Calculated properties

r2SCAN+rVV10 predicts that Cu₃Se₂O₆Br₂ (space group C2/m, no. 12) has a Se–O nearest-neighbor distance of 1.67 Å, a Cu–O nearest-neighbor distance of 1.91 Å and a Cu–Br nearest-neighbor distance of 2.37 Å.
r2SCAN gives ScCoPdIn (space group F-43m) a Co–In nearest-neighbor distance of 2.78 Å, a Sc–Co nearest-neighbor distance of 2.78 Å and a Sc–Pd nearest-neighbor distance of 2.78 Å.